Mo₂As₃ [C2/m], +1.6% biaxial strain in the (001) plane | DFT (r2SCAN) | d_max from Mo to its first coordination shell: 3.326 Å | strain along the (001) plane normal: -0.778 %
CoNi₃Ge₂ [P3m1] | optPBE-vdW (remark: doubtful: it includes the strain energy of another functional's geometry) | formation energy from the elements: -0.18 eV/atom
Cd₄SSe₂Te [P4/mmm] | DFT-PBEsol | density of states N(E) averaged over approximately E_F ± 0.2 eV: 0.209 states/eV per atom | Hill shear modulus: 29.97 GPa | Young's modulus (Voigt–Reuss–Hill average): 78.34 GPa | second-order elastic constant C11: 105.6 GPa | second-order elastic constant C12: 57.56 GPa | second-order elastic constant C13: 41.17 GPa
VPd₅As [P4/mmm] | DFT (LDA) | frequency of the lowest Γ-point optical mode (negative values denote imaginary frequencies): 101.7 1/cm